* 3C-SiC (F-43m), Ba on Si's site, charge +2, 4 unpaired electrons, no free-carrier scattering, 1e20 defects/cm³: HSE06 (partly with r2SCAN force constants) + T-matrix and Boltzmann transport (remark: the same calculation in r2SCAN missed its lab check on dopants that give free carriers; the defect's scattering is probably a little low; leaves out scattering by the defect's spin or reorientation; may not be converged in the phonon mesh) drop in κ_lat at T = 300 K 68 %, 300 K thermal resistivity rise due to defects 3.9 m K/kW